{"compound": "K₃NaBe₂F₈", "space_group": "P3̄m1", "system": "(0001) surface", "method": "DFT (r2SCAN)", "surface formation energy [J/m2]": 0.40}
{"compound": "FeRuSi₄", "space_group": "Cmce", "system": "(001) surface, no spin", "method": "DFT (r2SCAN)", "remark": "may be polar", "surface formation energy [J/m2]": 2.10}
{"compound": "YScZr₂N₄", "space_group": "P4/mmm", "system": "(110) surface", "method": "DFT (r2SCAN)", "surface formation energy [J/m2]": 1.36}
{"compound": "CsSnBi", "space_group": "Imm2", "system": "(011) surface", "method": "DFT (r2SCAN)", "remark": "may be polar", "surface formation energy [J/m2]": 0.17}
{"compound": "CsLiMoO4", "space_group": "F-43m", "system": "(210) surface", "method": "DFT (r2SCAN)", "surface formation energy [J/m2]": 0.39}
{"compound": "Cu₃GeS₄", "space_group": "P4̄3m", "system": "(111) surface", "method": "r2SCAN+rVV10", "surface formation energy [J/m2]": 0.74}
{"compound": "Ni3ZnAlGe5", "space_group": "Immm", "system": "(101) surface, no spin", "method": "DFT (PBEsol)", "surface formation energy [J/m2]": 1.08}
{"compound": "Co₂AlRh₃S₈", "space_group": "R3̄m", "system": "(112̄0) surface", "method": "r2SCAN+rVV10", "surface formation energy [J/m2]": 1.31}
{"compound": "HfTiN₂", "space_group": "P4/mmm", "system": "(001) surface", "method": "DFT (r2SCAN)", "surface formation energy [J/m2]": 1.63}
{"compound": "Sc₆Ag₅", "space_group": "Immm", "system": "(123) surface", "method": "DFT (r2SCAN)", "surface formation energy [J/m2]": 1.19}
{"compound": "Li₂Ga", "space_group": "Cmcm", "system": "(310) surface", "method": "DFT (r2SCAN)", "surface formation energy [J/m2]": 0.72}
{"compound": "(ClF₂)(PF₆)", "space_group": "P1̄", "system": "(100) surface", "method": "r2SCAN+rVV10", "surface formation energy [J/m2]": 0.15}